{"formula": "triclinic RbSeS₄", "sg": "P1̄, No. 2", "xc": "r2SCAN+rVV10", "distance between nearest sulfur atoms [Å]": 2.05, "dNN(Se–S) [Å]": 2.19, "dNN(Rb–S) [Å]": 3.34}
{"formula": "monoclinic Ni₃Bi₄", "sg": "C2/m, No. 12", "xc": "DFT (r2SCAN)", "dNN(Ni–Bi) [Å]": 2.63, "distance between nearest nickel atoms [Å]": 2.65}